{"compound": "rock-salt AgF", "method": "rVV10", "remark": "the same as its TO mode, since it is a metal in this method", "zone-center LO phonon frequency [cm-1]": 187, "experiment": "zone-centre LO phonon 9.6 THz (NaCl structure)"}
{"compound": "2H-SnS₂", "space_group": "#164", "method": "PBE+D3", "remark": "the highest of several in any direction", "zone-center LO phonon frequency [cm-1]": 348}